Calculated properties

* S (space group Pm3̄m), uniaxial ε_[111] = +1.5%, ε_⊥ = 0: TPSS density of states N(E) averaged over approximately E_F ± 0.2 eV 0.482 states/eV per atom, ⟨v_F⟩ 14.67 10⁵ m/s
* NbV₃O₈ (space group C222): PBEsol ρ_calc 4.582 g/cm^3, nearest-neighbor distance averaged over all atoms 1.922 Å, lattice parameter a 5.357 Å, lattice parameter b 9.435 Å, c-axis length 5.359 Å, ⟨d_NN⟩ (V site, 6-fold coordination) 1.937 Å
* cubic perovskite KTaO₃, under biaxial strain of -1.2% in the (001) plane: SCAN calculated electronic band gap 2.62 eV; vs measured: KTaO3 (Pm-3m): band gap 3.5 eV (n-type)
* CaMgTi₂P₄ (space group P4/mmm): r2SCAN average volume per atom 18.0 Å³ per atom
* ZrSSe (space group P3̄m1): PBE+D3(BJ) lattice parameter a 3.682 Å, c-axis length 11.77 Å, ρ_calc 4.860 g/cm^3, nearest-neighbor distance averaged over all atoms 2.621 Å
* Sc₂AlN₃ (space group C2/c), under biaxial strain of +1.5% in the (100) plane: PBEsol calculated E_g^dir 1.487 eV
* In₂GaAs₃ (space group I4̄m2), under biaxial strain of +1.2% in the (001) plane: HSEsol calculated E_g^dir 0.402 eV
* PbSrTi2O6 (space group P4mm), +3% uniaxial strain along [110]: PET-OMat-S (machine-learned potential) average volume per atom 12.7 Å³ per atom
* Co3NiSi8 (space group C2/m), -1% uniaxial strain along [100]: PBE average volume per atom 12.8 Å³ per atom
* AlBAs₂ (space group R3m): PET-OMat-S (machine-learned potential) average volume per atom 18.7 Å³ per atom
* TaNb2P3 (space group Immm): revPBE (remark: doubtful: it includes the strain energy of another functional's geometry) ΔE_f -0.56 eV/atom
* HfSn₂SiO₈ (space group C2/m): PBE lattice parameter a 9.241 Å, lattice parameter b 6.238 Å, c-axis length 4.733 Å, ρ_calc 6.962 g/cm^3, nearest-neighbor distance averaged over all atoms 1.922 Å, conventional-cell β 90.52 degrees